Calculated properties

Sr<sub>2</sub>PH(102) slab (P2<sub>1</sub>/c, No. 14) | r2SCAN+rVV10 | γ<sub>surf</sub>: 0.65 J/m^2
KTaSb<sub>2</sub>O<sub>6</sub> (Pa-3, No. 205) | r2SCAN+U | volume per atom: 17.0 Å³/atom
Ti (R-3m, No. 166) | r2SCAN+D4 | crystal density: 4.60 g/cm3 | ΔE vs. competing phases: 63 meV per atom | D(E<sub>F</sub>): 1.18 per eV per atom; vs lab value: Ti (α, hcp, P63/mmc): density = 4.506 g/cm³ (293 K)
AlRhO<sub>3</sub> (P6<sub>3</sub>/mmc, No. 194) | DD-RSH-CAM with spin-orbit coupling | offset of the lowest direct gap above the band gap calculated with DD-RSH-CAM: 0.11 eV
Hg<sub>2</sub>TeF<sub>5</sub> (Cm, No. 8) | DFT-r2SCAN | width of the transparency window above the lowest plasmon: 2.08 eV | width of the hyperbolic energy window: 2.80 eV | C*: 5 | lightness L*: 67 | a*: 0.00 | b*: 5
B1 CsH | DD-r2SCANH with spin-orbit coupling | calculated band-gap energy: 4.72 eV; vs lab value: band gap = 4.4 eV (at zero pressure)
NaFe<sub>2</sub>Rh<sub>3</sub>O<sub>8</sub> (P4<sub>3</sub>32, No. 212) | r2SCAN+U | magnetic moment per atom: 0.00 Bohr magnetons per atom
In<sub>2</sub>BiSe (I4<sub>1</sub>/amd, No. 141) | r2SCAN+rVV10 | crystal density: 7.85 g/cm3 | ΔE vs. competing phases: 44 meV per atom | cohesive energy E<sub>c</sub>: 2.94 eV/atom | D(E<sub>F</sub>): 0.28 per eV per atom
orthorhombic lanthanum chromium oxide(100) slab | DFT-r2SCAN | γ<sub>surf</sub>: 1.57 J/m^2
NaGa<sub>2</sub>As<sub>2</sub>(01-15) slab (R-3m, No. 166) | DFT-r2SCAN | γ<sub>surf</sub>: 0.34 J/m^2
Be7SnTe8 (P3m1) | r2SCAN+rVV10 | crystal density: 5.25 g/cm3 | ΔE vs. competing phases: 40 meV per atom | cohesive energy E<sub>c</sub>: 3.57 eV/atom
GaFeF6 (No. 148), temperature: 300 | r2SCAN+U | four-phonon scattering fraction for heat-carrying modes at 300 K from the Boltzmann transport equation with r2SCAN+U: 9.0 % | r2SCAN+U BTE phonon MFP at 50% thermal conductivity accumulation at 300 K: 19.8 nm